Computed values

When AcRhSi₃ [Cmcm, No. 63] is calculated with r2SCAN, the enthalpy of formation is -0.76 eV per atom.
When Cs₂TlAlF₆ [Fm3̄m, No. 225] is calculated with HSE06, the calculated smallest direct gap is 6.99 eV.
When the (101) face of LiVMoO₆ [P1̄, No. 2] is calculated with r2SCAN, the IP is 8.59 eV.
We ran PBEsol on MnAuTe₄ [P2/m, No. 10] and found that its cell volume per atom is 25.5 Å³/atom.